When Co on Ti's site in Pb2ZrTiO6 (space group R3m) is calculated with r²SCAN, the net atomic charge of Co from Bader analysis, defect charge state +4 is 1.77 e, the net atomic charge of Co from Bader analysis, defect charge state +1 is 1.77 e, the net atomic charge of Co from Bader analysis, defect charge state 0 is 1.70 e, the net atomic charge of Co from Bader analysis, defect charge state -1 is 1.52 e and the net atomic charge of Co from Bader analysis, defect charge state -2 is 1.38 e.

We ran r2SCAN+rVV10 on the added Co atom (originally bonded to 4 Cl) carrying 1 I (the surface has 1 Cl fewer) on CoCl2(10-14) + 1 CoCl2 unit (1.49 nm² cell) and found that its Co Bader charge is 0.98 e, its outward relaxation of the Co atom is 0.23 Å, its d_min(Co–surface) is 2.19 Å and its number of remaining Co–surface bonds is 3.